[r²SCAN] HfTaSb2 [P21]: mean distance from Hf to its 13 nearest neighbours = 3.155 Å, mean distance from Ta to its 13 nearest neighbours = 3.147 Å